Simulation summary

low-density non-crystalline InGaZnO4 (mass density 5.24 g/cm³), 24 Ga atoms, quenched, defect-free, sample ID 6
functional: DFT (r2SCAN)
remark: such values missed their lab check; a learned potential made the glass
mean absolute C_Q(⁷¹Ga) (all sites): 15.7 MHz
average magnitude of C_Q(⁷¹Ga) for the 21 Ga atoms bonded to 4 O: 16.3 MHz
average magnitude of C_Q(⁷¹Ga) for the 3 Ga atoms bonded to 5 O: 11.7 MHz